Simulation summary

Cd4SSe4Zn (space group #160) was studied in Stillinger-Weber (force field), where its V/N equals 26.0 Å³/atom.
A (11-20)-oriented surface of dibarium nitride (Ba2N) (space group #166) (thickness t = 3.9 Å) was studied in r2SCAN, where its E_vac − E_F equals 1.71 eV.